crystal & symmetry & case & method & remark & directional harmonic mean hole mass ⟨1/mh*⟩⁻¹ [m0] \\
\hline
SnCdO3 & R32 & (11-20)-plane biaxial strain: +3%, cell clamped out of plane & DFT (PBE) & doubtful: the gap is so narrow that the bands may be inverted & 1.494 \\